DFT results

Within r²SCAN on r²SCAN+rVV10 geometries, a C atom (bonded to 3 H and C; C-C 1.48 Å) of intact adsorbed acetone on a-Al₂O₃ with OH coverage of 7.2 nm⁻² (coverage 0.90 per nm²) (remark: one small patch, and a learned potential made the glass; the surface is metastable, as it has a lower form) is found to have a Bader charge of C (ground state) of -0.07 e, a Bader charge of C (with the core hole, counting its charge) of -1.17 e and an adsorbate's gain of Bader electrons with the core hole (which overstates the charge transfer) of 0.11. Within r²SCAN on r²SCAN+rVV10 geometries, a C atom (in C9H24HfN3; bonded to 3 H and C; one of 3 alike) of the adsorbed product of the step N-H* + Hf(NEtMe)4 → N-Hf(NEtMe)3* + HNEtMe on α-cristobalite-type SiO₂(101) with a surface NH₂ concentration of 4.9 × 10¹⁸ m⁻² (coverage 0.61 per nm²) (remark: one of several forms of this termination; the surface is metastable, as it has a lower form; the product may have lower forms) is found to have a Bader charge of C (ground state) of -0.01 e, a Bader charge of C (with the core hole, counting its charge) of -1.14 e, an adsorbate's gain of Bader electrons with the core hole (which overstates the charge transfer) of 0.06 and a range of the initial-state C 1s shifts over the like atoms (highest less lowest) of 0.14 eV. Within r²SCAN on r²SCAN+rVV10 geometries, a C atom (bonded to 2 C and N) of intact adsorbed aniline on aminated monoclinic HfO2(001), with 3.8 bridging NH2 and 3.8 bridging OH per nm² (coverage 0.95 per nm²) (remark: the surface is metastable, as it has a lower form) is found to have a Bader charge of C (ground state) of 0.32 e, a Bader charge of C (with the core hole, counting its charge) of -0.87 e and an adsorbate's gain of Bader electrons with the core hole (which overstates the charge transfer) of 0.11. C interstitial at the (0001) I1 stacking fault in Ru (P6₃/mmc) was studied in DFT-r2SCAN, where its Bader charge of C (on the lowest site in the fault) equals -0.90 e, its distance from C to its nearest atom (on the lowest site in the fault) equals 1.976 Å, its Bader charge of C (far from the fault) equals -0.90 e, its distance from C to its nearest atom (far from the fault) equals 1.998 Å and its relaxation volume (far from the fault) equals 8.0 Å³.